1. L12 Pd3Pb, r²SCAN geometry: DFT (PBEsol) areal ballistic conductance for transport normal to the (001) plane 0.0961 ×10¹⁵ S/m², areal ballistic conductance for transport normal to the (110) plane 0.107 ×10¹⁵ S/m², areal ballistic conductance for transport normal to the (111) plane 0.106 ×10¹⁵ S/m²
2. GaCl3 adsorbed on Ir(111), with a quarter layer of O in fcc hollows (2×2), coverage 0.98 per nm², intact: r²SCAN+rVV10 (remark: at best metastable, as a reacted form is lower in r2SCAN+rVV10) shortest Cl_ads–Ir_surf bond distance 2.44 angstrom, shortest Ga_ads–O_surf bond distance 1.90 angstrom, largest change in Ga-Cl bond length on adsorption 0.199 angstrom
3. Mo(110) with its terrace covered by 0.9 Cl per nm², etch step *MoCl3 + *Cl → MoCl4(g) (the Mo is an adatom, and takes Cl from the terrace), 1.12 nm^2 surface supercell: r²SCAN+rVV10 (remark: not checked against measurements; the initial surface has a lower form) E_rxn to the adsorbed product (lowest-energy configuration found) 0.22 eV
4. amorphous Ga-Zn-O with Ga:Zn = 1:5, O atom (bonded to 1 Ga and 3 Zn; 3.81 Å from the defect) at interstitial H (charge -1; as a hydroxyl; nearest metals Zn at 2.3 Å, Zn at 2.4 Å, Ga at 2.5 Å, Zn at 2.5 Å and Zn at 2.6 Å): DFT (r2SCAN) (remark: such values missed their lab check; a learned potential made the glass; it may ionize in a larger cell; metals trap two of the electrons, and in HSE06 such forms are almost never as stable as charge +1; includes a lasting rearrangement of the glass) ¹⁷O NMR quadrupolar coupling parameter C_Q -2.69 MHz, η (EFG) 0.30
5. Li1 Pt2 (No. 227), r²SCAN geometry: HSE06 + Boltzmann transport with a constant relaxation time (remark: the same calculation in r2SCAN missed its lab check on Hall coefficients for a constant mean free path) low-field Hall coefficient R_0 at T = 295 K 1.79 ×10⁻¹⁰ m³/C
6. Hf1 O4 Zr1 (No. 7), F–vacancy complex (F_O–V_Zr), polar orthorhombic phase, Hf and Zr in alternate (001) planes, charge -3, on the O site with 2 Zr at 2.04 to 2.16 Å and 1 Hf at 2.13 Å, atom: F with 1 Hf at 2.11 Å, 1 Zr at 2.19 Å and 2 O at 2.46 to 2.71 Å, part of the defect: r²SCAN ΔSCF (remark: such values missed their lab check, which had only other elements) F 1s core-level binding energy shift relative to substitutional F on the O site in charge state +1 -1.83 eV, initial-state F 1s binding-energy shift with respect to the F_O defect with charge +1 -1.79 eV, core-hole screening contribution to the F 1s binding-energy shift with respect to substitutional F_O with charge +1 -0.04 eV
7. GaAs (F-43m), ordered alloy with Al on 1 of 4 Ga sites, neutral Ga3AlAs4 cell of symmetry P-43m, in tension along [111], other stresses relaxed: DFT (PBEsol) tensile stress (true) at 15% extension 13.0 GPa, tensile stress (true) at 16% extension 13.0 GPa, tensile stress (true) at 17.5% extension 12.9 GPa, tensile stress (true) at 20% extension 11.3 GPa
8. Ga + Sn system (two neutral atoms in free space), lowest-energy electronic solution found: scalar-relativistic r²SCAN HOMO energy at 0.7 Å -1.77 eV, HOMO energy at 0.8 Å -3.55 eV, HOMO energy at 0.9 Å -6.90 eV, HOMO energy at 1 Å -6.45 eV, HOMO energy at 1.1 Å -6.32 eV, HOMO energy at 1.2 Å -6.00 eV
9. amorphous phase of In-Ga-Zn-O with 5:1:6 cation stoichiometry, O atom (bonded to 1 In, 1 Ga and 2 Zn; 3.86 Å from the defect) at an O vacancy (charge +2; the missing O was bonded to 2 In and 2 Zn; nearest metals In at 2.2 Å, Zn at 2.2 Å, Zn at 2.2 Å, In at 2.3 Å and Zn at 3.6 Å): DFT (r2SCAN) (remark: such values missed their lab check; a learned potential made the glass; includes a lasting rearrangement of the glass) ¹⁷O NMR quadrupolar coupling parameter C_Q 3.06 MHz, η (EFG) 0.64
10. h-BN, C-on-N substitution, at the measured lattice, charge 0, spin 1/2, about D3h symmetry, nucleus: N with 3 B at 1.44 to 1.45 Å, 4.35 Å from the atom with the most spin, mean of 3 alike: DD-PBE0 on HSE06 geometries isotropic hyperfine parameter A_iso of ¹⁴N 0.34 MHz, ¹⁴N anisotropic hyperfine constant b (A∥ = a + 2b) 0.35 MHz, ¹⁴N nuclear quadrupole coupling constant 0.11 MHz, net spin within the atom's Voronoi cell 0.007 electrons
11. gaseous Fe(OH)2⁺, cation of: dihydroxoiron: ωB97M-V//ωB97X-D3(BJ) 2S+1 (ground state) 6
12. the gas-phase dissociative electron attachment e⁻ + ZrCl3(StBu) → ZrCl3 + StBu⁻: PBE0-D3(BJ)//ωB97X-D3(BJ) (remark: not checked against measurements) thermodynamic threshold (T = 0 K) 1.70 eV